Simulation summary

Fe3Co3Ga2 [Amm2, No. 38]; DFT (r2SCAN); modulus of rigidity: 61 GPa; tensile modulus: 163 GPa
SrPbAc2Ni2Ru2O12 [P-1, No. 2]; DFT (r2SCAN); modulus of rigidity: 60 GPa; tensile modulus: 159 GPa
FeCo2Pd3 [P-3m1, No. 164]; DFT (r2SCAN); modulus of rigidity: 75 GPa; tensile modulus: 198 GPa
CdZn4Te5 [I-4m2, No. 119]; DFT (r2SCAN); modulus of rigidity: 22 GPa; tensile modulus: 57 GPa
CaMnN2 [Fdd2, No. 43]; DFT (r2SCAN); modulus of rigidity: 59 GPa; tensile modulus: 151 GPa
Ru3Sn [Pmmn, No. 59]; DFT (r2SCAN); modulus of rigidity: 87.4 GPa; tensile modulus: 234 GPa
LiCr5Si8O24 [P-1, No. 2]; r²SCAN+U+rVV10; modulus of rigidity: 33 GPa; tensile modulus: 83 GPa
FeRu2B [P-6m2, No. 187]; DFT (r2SCAN); modulus of rigidity: 132 GPa; tensile modulus: 337 GPa
ThFe10Ge2 [Immm, No. 71]; DFT (r2SCAN); modulus of rigidity: 70 GPa; tensile modulus: 180 GPa
V2SiO4 [Pnma, No. 62]; DFT (r2SCAN); modulus of rigidity: 66 GPa; tensile modulus: 171 GPa
ScFeGe [P-62m, No. 189]; DFT (r2SCAN); modulus of rigidity: 73 GPa; tensile modulus: 181 GPa
Cu4OsNb3O12 [R-3, No. 148]; r²SCAN+U; modulus of rigidity: 76 GPa; tensile modulus: 206 GPa